Calculated properties

| Formula | Symmetry | Case | Theory | Remark | E_surf [J/m2] |
|---|---|---|---|---|---|
| orthorhombic Ta2CrScO8(010) | #44 | - | r2SCAN meta-GGA | - | 0.9 |
| rhombohedral Al2V5C3(0001) | #166 | - | r2SCAN meta-GGA | - | 2.4 |
| Nb3HC2O | P-3m1 | (0001) surface | r2SCAN meta-GGA | - | 0.0 |
| monoclinic C2O7S(103) | #5 | - | r²SCAN+rVV10 | - | 0.1 |
| hexagonal MoCoN2(11-24) | #194 | - | r2SCAN meta-GGA | - | 2.2 |
| Zr3Ru2OsB3 | Pmma | (211) surface | r2SCAN meta-GGA | - | 2.7 |
| tetragonal SiS2(310) | - | - | r2SCAN meta-GGA | - | 0.7 |
| rhombohedral CO2TeF6(41-50) | #148 | - | r²SCAN+rVV10 | perhaps lowered by a distortion | 0.1 |
| tetragonal SrHfO3 | I4/mcm | (100) surface | r2SCAN meta-GGA | - | 1.4 |
| monoclinic NbK5O5(101) | #15 | - | r2SCAN meta-GGA | perhaps lowered by a distortion | 0.4 |
| NaNO3 | Pnma | (001) surface | r²SCAN+rVV10 | - | 0.3 |
| In5Al7S18 | P1 | (011) surface | r2SCAN meta-GGA | - | 0.5 |